First-principles data

[r²SCAN] CuHfS₄Y in No. 74, T = 300 K: cubic anharmonicity of the forces at classical thermal amplitudes as a percentage of the harmonic term = 19, % of heat-carrying phonon scattering from 4ph processes = 12, percentage contribution of tunneling to thermal conductivity = 9
[r²SCAN] HfMg₂O₆Sn in No. 146: Raman shift of the strongest line = 453 cm⁻¹, percent area of the most intense Raman band = 14, Raman scattering efficiency S of the strongest mode = 25 ×10⁻⁹ per cm per sr, Raman efficiency summed over all modes = 180 ×10⁻⁹ per cm per sr, average electronic permittivity ε_el = 3.75